Computed values

BeFeNiSi2 (P3m1) by r²SCAN => max. atomic moment 1.24 μ_B, magnetization 0.24 T, Fermi-level spin polarization magnitude 32 %, E(lowest non-FM order) − E(FM) 7 meV per magnetic atom
PdSnTh (P-62m) by r²SCAN => density ρ 10.71 g/cm^3, energy above the convex hull of competing phases 126 meV atom⁻¹, atomization energy per atom 5.26 eV atom⁻¹, DOS at E_F 0.59 per eV per atom
HgIn2Na (P4/mmm) by r²SCAN => formation energy -0.15 eV atom⁻¹
SrMg2Sb2 (P-3m1) by r2SCAN+rVV10 => wavenumber of the lowest optical phonon at the Γ point 78 cm^-1, highest phonon frequency at Γ with the non-analytical term correction 265 cm^-1
C2ScTi (R-3m), wavelength: 633, thickness: 10 by GGA-PBEsol => ⟨σ_abs⟩/V over the 400–700 nm band for a small sphere in H₂O 24.3 μm² per μm³, ⟨σ_abs⟩/V over the 700–1350 nm band for a small sphere in H₂O 6.9 μm² per μm³, average interband ε_2 from 800 to 2500 nm 26.9
H2NiTc (R-3m) by r²SCAN => net magnetization 0.00 Bohr magnetons per atom
As2Si2Te (Imm2) by HSE06 => computed bandgap 0.53 eV
GeHg2S4 (P-42m) by r²SCAN => energy above the convex hull of competing phases 27 meV atom⁻¹
FO7Ta3 (P2/c) by r²SCAN => high-frequency dielectric constant 5.02
CaO3Ti (R3c) by r²SCAN => hydrostatic piezoelectric coefficient d_h 28.2 pC/N, minimum principal converse piezoelectric coefficient d with the field along the polar axis -1.3 pC/N, maximum shear piezoelectric coefficient 74.9 pC/N, largest squared coupling factor of the thickness-shear mode 36.2 %
Br9PTe (Ima2) by r2SCAN+D4 => computed Kane energy parameter of the lowest vertical band-to-band transition 0.01 eV
Y3Ru2Ge3 (Cmcm) by r2SCAN+rVV10 => maximum plasma frequency 2.78 eV, ratio of the largest to the intermediate principal plasma frequency 1.5